DFT results

one Cs atom on free-standing monolayer InSe with one Se vacancy in the upper face
functional: r2SCAN+rVV10
remark: not checked against measurements; may not be converged
permeation barrier through the sheet from the upper side, relative to the adsorption site where the atom lands: 3.53 eV
crossing barrier from the lower face to the upper face, with the landed adatom as initial state: 3.67 eV

one cesium atom on an unsupported 1H-MoTe₂ monolayer with a pair of tellurium vacancies stacked directly above one another in the two faces
functional: r2SCAN+rVV10
remark: not checked against measurements
through-plane migration barrier across the sheet from the landing site: 2.12 eV

one Se atom on free-standing graphene with a trivacancy
functional: RPBE-D3(0) on r2SCAN+rVV10 geometries
remark: r2SCAN+rVV10 missed the one such barrier measured; bonds of the sheet break open; only between two bound sites, not for getting free; assumes that the spin changes freely; partly strain, at r2SCAN+rVV10's lattice constant
through-sheet diffusion barrier measured from the landing position: 1.48 eV

one strontium atom on an unsupported 1H-MoSe₂ monolayer with a pair of selenium vacancies stacked directly above one another in the two faces
functional: rev-vdW-DF2 on r2SCAN+rVV10 geometries
remark: not checked against measurements; assumes that the spin changes freely
through-plane migration barrier across the sheet from the landing site: 4.49 eV